Simulation summary

Crystal & System & Theory & Remark & log10 of the reaction probability per incident gas molecule at 300 °C \\
\hline
reaction Mo(N(CH3)2)4* → Mo(N(CH3)2)3* + N(CH3)2* on Si-terminated tetragonal MoSi2(112) precovered with 15.7 Si per nm² & in-plane cell area 1.65 nm² & harmonic transition-state theory on RPBE//rev-vdW-DF2 & the barrier may be too high, as the path starts above the reactants' lowest state; the search may have missed a lower arrangement of the layer; the layer is metastable & -12.2 \\